Computed values

- ScSe2 (C2/m): r2SCAN shifted to the HSE06 gap RI at 589 nm (along b) 3.22, index of refraction at 589 nm along a principal axis tilted 23° from a 3.42, refractive index at 589 nm at 32° to the c axis 4.01